Simulation summary

When glassy Si0.88B0.06Sr0.06O1.91 is calculated with r2SCAN (remark: a learned potential made the glass), the static dielectric constant ε0 is 4.407.
We ran r2SCAN on glassy Sn0.69Al0.31O1.845 (remark: a learned potential made the glass) and found that its static dielectric constant ε0 is 13.712.
When glassy Al0.57Si0.31Ge0.12O1.715 is calculated with r2SCAN (remark: a learned potential made the glass), the static dielectric constant ε0 is 6.700.
When glassy Ge48S52 is calculated with r2SCAN (remark: a learned potential made the glass), the static dielectric constant ε0 is 17.595.
We ran r2SCAN on glassy Sn0.77Si0.23O2 (remark: a learned potential made the glass) and found that its static dielectric constant ε0 is 12.193.
We ran r2SCAN on amorphous Ge32Si26Ti22Ta20 oxide (remark: a learned potential made the glass) and found that its static dielectric constant ε0 is 9.256.
We ran r2SCAN on amorphous Sn59Zn41 oxide (remark: a learned potential made the glass) and found that its static dielectric constant ε0 is 14.862.
We ran r2SCAN on glassy In0.4Ga0.32Sn0.28O1.64 (remark: a learned potential made the glass) and found that its static dielectric constant ε0 is 14.921.